{"compound": "aqueous oxidation of the Si-Sb bond of SiH2(OH)-SbH2 (a cluster model of antimony-doped silicon) by H2O2", "system": "stepwise oxidative pathway, 1 M etchant, 3 added explicit waters", "method": "ωB97M-V/SMD//B3LYP-D4", "remark": "this method missed its lab check; the change with temperature is unreliable", "Gibbs free energy barrier at 80 °C (largest rise from the reactants or any preceding minimum) [kJ mol⁻¹]": 96.0, "base-10 logarithm of the per-bond Eyring rate in s⁻¹ at 80 °C and an etchant concentration of 1 mol L⁻¹": -1.3}
{"compound": "aqueous cleavage of the Si-Si bond of SiH2(OH)-SiH2CH3 (a cluster model of carbon-doped silicon) by HF", "system": "microsolvated by 3 extra waters, 1 mol/L etchant, associative route", "method": "ωB97M-V/SMD//B3LYP-D4", "remark": "this method missed its lab check; the change with temperature is unreliable", "Gibbs free energy barrier at 80 °C (largest rise from the reactants or any preceding minimum) [kJ mol⁻¹]": 112.3, "base-10 logarithm of the per-bond Eyring rate in s⁻¹ at 80 °C and an etchant concentration of 1 mol L⁻¹": -3.7}
{"compound": "cleavage of the Si–F bond in the Si(SiH3)3–F cluster model of halogen-etched silicon by OH⁻ in aqueous solution", "system": "microsolvated by 2 extra waters, 1 mol/L etchant, associative route", "method": "ωB97M-V/SMD//B3LYP-D4", "remark": "this method missed its lab check; the change with temperature is unreliable; rough, as its top isn't a saddle", "Gibbs free energy barrier at 80 °C (largest rise from the reactants or any preceding minimum) [kJ mol⁻¹]": 42.0, "base-10 logarithm of the per-bond Eyring rate in s⁻¹ at 80 °C and an etchant concentration of 1 mol L⁻¹": 6.7}
{"compound": "aqueous cleavage of the Si-Si bond of SiH-Si at a corner of a ten-atom cage cut from silicon and capped with H, as on a (111) face (a cluster model of silicon) by water", "system": "associative reaction in pure water with 3 more waters included explicitly", "method": "ωB97M-V/SMD//B3LYP-D4", "remark": "this method missed its lab check; the change with temperature is unreliable", "Gibbs free energy barrier at 80 °C (largest rise from the reactants or any preceding minimum) [kJ mol⁻¹]": 148.8, "log₁₀(k_TST/s⁻¹) per bond (pure H₂O, 80 °C)": -9.1, "Gibbs free energy barrier at 160 °C (largest rise from the reactants or any preceding minimum) [kJ mol⁻¹]": 162.2, "log₁₀(k_TST/s⁻¹) per bond (pure H₂O, 160 °C)": -6.6}
{"compound": "Si nitride Si-N scission by H3PO4 (Si(NH2)2F-N(SiH3)2 cluster, aqueous phase)", "system": "microsolvated by 3 extra waters, 1 mol/L etchant, associative route", "method": "ωB97M-V/SMD//B3LYP-D4", "remark": "this method missed its lab check; the change with temperature is unreliable; probably overstates the barrier, as another protonated group would leave first; ωB97M-V's Si-N barriers are far below those from measured etch rates", "Gibbs free energy barrier at 80 °C (largest rise from the reactants or any preceding minimum) [kJ mol⁻¹]": 48.1, "base-10 logarithm of the per-bond Eyring rate in s⁻¹ at 80 °C and an etchant concentration of 1 mol L⁻¹": 5.8, "Gibbs free energy barrier at 160 °C (largest rise from the reactants or any preceding minimum) [kJ mol⁻¹]": 53.2, "base-10 logarithm of the per-bond Eyring rate in s⁻¹ at 160 °C and an etchant concentration of 1 mol L⁻¹": 6.5}
{"compound": "Si–O bond-breaking reaction in the etching of SiO2 by aqueous HF2⁻ with NH4⁺, modeled by the Si(OH)F2-OSi(OH)3 cluster", "system": "associative route in 1 M pre-associated etchant with 3 extra explicit solvent waters", "method": "ωB97M-V/SMD//B3LYP-D4", "remark": "this method missed its lab check; the change with temperature is unreliable", "Gibbs free energy barrier at 80 °C (largest rise from the reactants or any preceding minimum) [kJ mol⁻¹]": 38.3, "log10 of the reaction rate per bond in 1/s from the Eyring equation at 80 °C with the preassociated etchant complex at 1 M": 7.2}
{"compound": "acid hydrolysis of the Si–F bond in Si(OH)2F-F by aqueous H3O⁺", "system": "microsolvated by 3 extra waters, 1 mol/L etchant, associative route", "method": "ωB97M-V/SMD//B3LYP-D4", "remark": "this method missed its lab check; the change with temperature is unreliable; probably too high, as the hydronium must stay beside the bond", "Gibbs free energy barrier at 80 °C (largest rise from the reactants or any preceding minimum) [kJ mol⁻¹]": 103.2, "base-10 logarithm of the per-bond Eyring rate in s⁻¹ at 80 °C and an etchant concentration of 1 mol L⁻¹": -2.4, "Gibbs free energy barrier at 160 °C (largest rise from the reactants or any preceding minimum) [kJ mol⁻¹]": 121.6, "base-10 logarithm of the per-bond Eyring rate in s⁻¹ at 160 °C and an etchant concentration of 1 mol L⁻¹": -1.7}
{"compound": "breaking of the Ti-O bond in a cluster model of TiO2, Ti(OH)2F-OTi(OH)3, by HF with H3O⁺ participation in the aqueous phase", "system": "via initial addition of the incoming ligand to the metal, 1 M etchant as a preformed complex, 3 added explicit waters", "method": "ωB97M-V/SMD//B3LYP-D4", "remark": "this method missed its lab check; the change with temperature is unreliable; the metal has fewer neighbors than in many solids, so may react far more easily than its film; the metal may hold too few waters; ωB97M-V's barriers on metals are below measured ones; forms with a further bridge, which can be much lower, were left out", "Gibbs free energy barrier at 80 °C (largest rise from the reactants or any preceding minimum) [kJ mol⁻¹]": 63.3, "log10 of the reaction rate per bond in 1/s from the Eyring equation at 80 °C with the preassociated etchant complex at 1 M": 3.5}
{"compound": "the aqueous cleavage of the Si-As bond of Si(OH)3-AsH2 (a cluster model of arsenic-doped silicon) by F⁻", "system": "3 further explicit waters, etchant at 1 mol/L, associative path", "method": "ωB97M-V/SMD//B3LYP-D4", "remark": "this method missed its lab check; the change with temperature is unreliable", "Gibbs free energy barrier at 80 °C (largest rise from the reactants or any preceding minimum) [kJ mol⁻¹]": 50.7, "base-10 logarithm of the per-bond Eyring rate in s⁻¹ at 80 °C and an etchant concentration of 1 mol L⁻¹": 5.4}
{"compound": "the aqueous oxidation of the Si-Si bond of SiH(SiH3)2-SiH3 (a cluster model of silicon) by H2O2 with H3O⁺", "system": "3 further explicit waters, etchant at 1 mol/L, its parts already together, one-step oxidation", "method": "ωB97M-V/SMD//B3LYP-D4", "remark": "this method missed its lab check; the change with temperature is unreliable", "Gibbs free energy barrier at 80 °C (largest rise from the reactants or any preceding minimum) [kJ mol⁻¹]": 152.5, "log10 of the reaction rate per bond in 1/s from the Eyring equation at 80 °C with the preassociated etchant complex at 1 M": -9.7}
{"compound": "Si–C bond cleavage in the SiC or SiCO cluster model Si(OH)3-CH2SiH3 by F⁻ in aqueous solution", "system": "no further explicit waters, etchant at 1 mol/L, associative path", "method": "ωB97M-V/SMD//B3LYP-D4", "remark": "this method missed its lab check; the change with temperature is unreliable; B3LYP-D4 and ωB97M-V disagree, so the saddle may be misplaced; with so few waters the separated reactants lie too high, so the etchant seems too reactive", "Gibbs free energy barrier at 80 °C (largest rise from the reactants or any preceding minimum) [kJ mol⁻¹]": 86.2, "base-10 logarithm of the per-bond Eyring rate in s⁻¹ at 80 °C and an etchant concentration of 1 mol L⁻¹": 0.1}
{"compound": "the aqueous cleavage of the Ge-H bond of GeH(GeH3)2-H (a cluster model of germanium) by HF2⁻", "system": "6 further explicit waters, etchant at 1 mol/L, direct path with no adduct", "method": "ωB97M-V/SMD//B3LYP-D4", "remark": "this method missed its lab check; the change with temperature is unreliable; ωB97M-V's barriers for Ge and SiGe are far above those from measured etch rates", "Gibbs free energy barrier at 80 °C (largest rise from the reactants or any preceding minimum) [kJ mol⁻¹]": 144.9, "base-10 logarithm of the per-bond Eyring rate in s⁻¹ at 80 °C and an etchant concentration of 1 mol L⁻¹": -8.6}